Task: estimate the PBE0 result for a pair made of Ge incorporated on the Ga sublattice and N incorporated on the O sublattice in monoclinic gallium oxide (remark: the host may rearrange around Ge_Ga–N_O(+3)).
Answer: (+3/+2) charge transition level above the VBM 1.15 eV

Task: estimate the HSE06 result for a pair made of O incorporated on the C sublattice and O incorporated on the C sublattice in 4H-silicon carbide in P6_3mc, hexagonal (remark: O_C–O_C(+4) may not be converged).
Answer: metastable (+4/+3) charge transition level above the VBM 1.13 eV and metastable (+4/+3) charge transition level below the CBM 2.01 eV

Q: What does r²SCAN give for a neutral Ta vacancy in SrTa2O6 in Pnma (Ta-rich)?
A: The formation enthalpy is 15.6 eV.

Task: estimate the r²SCAN with HSE06 band edges result for a Zr monovacancy in orthorhombic CaZr2TeO8 in Cmmm, orthorhombic.
Answer: N_unpaired (q = -3) 1 and N_unpaired (q = -4) 0.00